First-principles data

formula; symmetry; system; theory; remark; isotropic hyperfine parameter a for ⁴⁷Ti [MHz]; ⁴⁷Ti anisotropic hyperfine coupling b (A∥ = a + 2b) [MHz]
rutile TiO2; P42/mnm; Mg on Ti's site next to a vacancy of O, charge +1, spin 1/2, about C1 symmetry, nucleus: Ti with 6 O at 1.82 to 2.24 Å, 2.24 Å from the atom with the most spin; r2SCAN on HSE06 geometries; "this charge is never the stable one; in a test radical the isotropic part was over 25% off the all-electron value"; 2.77; -0.13